[DD-PBE0 on HSE06 geometries] zinc-blende GaAs in F-43m, B on Ga's site next to a vacancy of Ga, charge -1, spin 1, about Cs symmetry, nucleus: As with 4 Ga at 2.45 to 2.48 Å, 7.9 Å from the atom with the most spin, mean of 2 alike (remark: the isotropic part lacks core polarization): ⁷⁵As isotropic hyperfine coupling constant a_iso = 6.73 MHz, ⁷⁵As anisotropic HFCC (A∥ − A_iso)/2 = 8.17 MHz